Simulation summary

TiW2Ga3 (space group Cmmm) by DFT-PBEsol (remark: without LO-TO splitting) -> highest zone-center phonon frequency 294 cm-1
TiCu2Ga5 (space group I4/mmm) by PET-OMat-S (machine-learned potential) (remark: without LO-TO splitting) -> highest zone-center phonon frequency 230 cm-1
PbZn3S2Se2 (space group Cmm2) by PBEsol+D3(BJ) (remark: doubtful: it relaxed to a cell whose proportions differ from the given one's by over 8%; without LO-TO splitting) -> highest zone-center phonon frequency 362 cm-1
Cs2MoCl4IBr (space group I4mm) by MACE-MPA-0 (machine-learned potential) (remark: without LO-TO splitting) -> highest zone-center phonon frequency 293 cm-1
Nb6W (space group C2/m) by PET-OMat-S (machine-learned potential) (remark: without LO-TO splitting) -> highest zone-center phonon frequency 210 cm-1
FeAl5 (space group P-62m, no. 189) by SevenNet-0 (machine-learned potential) (remark: without LO-TO splitting) -> highest zone-center phonon frequency 366 cm-1
Zr2TiPd2Ni2As4 (space group Pm, no. 6) by DFT-PBEsol (remark: without LO-TO splitting) -> highest zone-center phonon frequency 302 cm-1
ordered In0.6Al0.4P (space group P4/mmm, no. 123) by PET-OMat-S (machine-learned potential) (remark: without LO-TO splitting) -> highest zone-center phonon frequency 422 cm-1